Simulation summary

| compound | symmetry | system | theory | remark | result |
|---|---|---|---|---|---|
| hafnium niobium carbide Hf2NbC3 | No. 164 | Ta replacing Hf (Ta_Hf), on 1 of 8 sublattice sites | TM | - | substitutional energy 0.60 eV |
| B2CS | No. 122 | - | rMGGAC | - | E_onset (α = 10 μm⁻¹) 4.696 eV; optical reflectivity at a wavelength of 589 nm 21.43 %; index of refraction n for 589 nm light 2.724; k (589 nm) 0.000; index of refraction n for 193 nm light 4.088; k (193 nm) 0.813 |
| Mn-Fe-Ni compound MnFe5Ni4 | No. 99 | - | SevenNet-l3i5 (machine-learned potential) | - | lowest q = 0 optical phonon frequency ν_opt (minus sign if imaginary) 66.99 cm-1 |
| zirconium manganese silicide Zr6MnSi2 | No. 157 | neutral Mn interstitial (Mn_i), 27 atoms per supercell | hybrid DFT (HSE06) | - | N(E) within ~0.4 eV of EF 0.587 states/eV per atom |
| ZrNi3Zn2 | P-3m1 | - | MACE-MPA-0 (machine-learned potential) | - | c44 21.12 GPa; Poisson's ratio (Voigt–Reuss–Hill average) 0.422; longitudinal acoustic velocity (polycrystalline average) 4.514 km s⁻¹; transverse elastic wave velocity in the polycrystal 1.661 km s⁻¹; Debye temperature derived from elastic moduli 235.1 K |
| Mn-Fe-Co compound MnFe3Co | No. 8 | (010)-oriented surface, 7.9 Å thick film | MACE-MPA-0 (machine-learned potential) | - | surface energy 2.43 J/m^2 |
| Cs3Rb2CuBiSb | R3m | - | hybrid DFT (HSE06) | - | bulk modulus B0 13 GPa |
| ordered Bi2Se2Te0.5S0.5 | No. 12 | - | LAK | doubtful: it includes the strain energy of another functional's geometry | formation enthalpy -0.26 eV atom⁻¹ |